Calculations on one NO molecule on free-standing graphene with a six-atom pore (one ring) (dissociated and chemically bound to the sheet) with rev-vdW-DF2 on r2SCAN+rVV10 geometries (remark: one such state, which may not be the lowest; the spin state depends on the k-mesh) yield a largest antiparallel local magnetic moment (magnitude, within the PAW sphere) of 0.50 μ_B and a m_max in the PAW sphere of 0.50 μ_B.
Calculations on single Cl atom on free-standing graphene, V6 vacancy (one missing hexagon) (at the landing position) with r2SCAN+rVV10 yield a largest antiparallel local magnetic moment (magnitude, within the PAW sphere) of 0.56 μ_B and a m_max in the PAW sphere of 0.57 μ_B.